single H trapped at an O vacancy in amorphous In–Mg–O with an In:Mg cation ratio of 5:1 by HSE06 (remark: a learned potential made the glass; not checked against measurements) -> standard deviation over sites of the reaction energy per H for filling the vacancy from H2 gas, charge state 0 empty and +1 filled, Fermi level at the CBM 0.24 eV, standard deviation over sites of the reaction energy per H for filling the vacancy from H2 gas, charge state +2 empty and +1 filled, Fermi level at the CBM 0.47 eV
an O vacancy holding one H in amorphous In-W oxide (In:W = 14:1) by HSE06 (remark: a learned potential made the glass; not checked against measurements; only 4 of 12 sites gave a value) -> standard deviation over sites of the reaction energy per H for filling the vacancy from H2 gas, charge state 0 empty and +1 filled, Fermi level at the CBM 0.45 eV
one H atom captured in an O vacancy in a-InWZnO_x (In:W:Zn = 3:1:2) by HISS (remark: a learned potential made the glass; not checked against measurements) -> standard deviation over sites of the reaction energy per H for filling the vacancy from H2 gas, charge state 0 empty and +1 filled, Fermi level at the CBM 0.30 eV, standard deviation over sites of the reaction energy per H for filling the vacancy from H2 gas, charge state +2 empty and +1 filled, Fermi level at the CBM 0.63 eV